compound	space group	method	theoretical band gap Eg [eV]
C₂₂H₁₆O	P1̄, triclinic	r²SCAN+rVV10	2.10